Computed values

| formula | symmetry | functional | atomic volume [Å³/atom] |
|---|---|---|---|
| ScAlZrSe5 | P-1 | r²SCAN+rVV10 | 25.7 |
| Pt2ScInTe5 | P-3m1 | r²SCAN+rVV10 | 26.1 |
| Si2B11P | Cm | DFT-r2SCAN | 9.6 |
| In2AlAsP2 | P21 | r²SCAN+rVV10 | 24.4 |
| InTaF3 | Cmcm | DFT-r2SCAN | 18.2 |
| Cs2BiCu3S4 | P21/m | r²SCANh | 26.6 |
| Fe2NbSb | P21/c | r²SCAN+rVV10 | 15.8 |
| Pt13Cu19 | Fm-3m | DFT-r2SCAN | 13.1 |